Calculated properties

At the HSE06-D3(BJ)//r²SCAN+rVV10 with a ωB97M-V cluster correction level, the etch step (*O)3Si(NH2) + HF(g) → (*O)3SiF + NH3(g) (HF replacing NH2, with a neighbouring group of the surface as the proton's relay) on α-cristobalite SiO2(101) with 4.9 NH2 per nm² (lateral cell size: 1.63 nm²) (remark: r2SCAN+rVV10 missed its lab check on barriers; the surface is metastable, as it has a lower form) shows an E_act (adsorbed reactants → TS) of 1.25 eV, a relative TS energy (separated reactants = 0) of 0.66 eV and a backward barrier from the surface-bound products of 1.73 eV. According to ωB97M-V//r²SCAN+rVV10 with a CCSD(T) cluster correction, the reaction GaCl3(g) + H* → GaCl2* + HCl(g) (exchange with a surface group; the two bonds swap partners) at a surface Ge atom on H-terminated Ge(111) (1.25 nm² simulation cell) (remark: not checked against measurements) has a barrier height referenced to the adsorbed state of 1.37 eV, a saddle-point energy relative to the separated reactants of 0.75 eV and a backward barrier from the adsorbed products of 1.03 eV. According to rev-vdW-DF2//r²SCAN+rVV10, the reaction O-H* + AlMe2(OiPr) → O-AlMe(OiPr)* + CH4 (first ligand exchange) on (OH + H)/Si(100)-(2×1) at one pair per dimer with all OH along the same edge of the row (computational cell spanning 1.18 nm^2) (remark: r2SCAN+rVV10 missed its lab check on barriers) has an E_act (adsorbed reactants → TS) of 0.74 eV, a relative energy of the TS (separated reactants = 0) of -0.89 eV and a backward activation energy from the adsorbed product complex of 1.37 eV.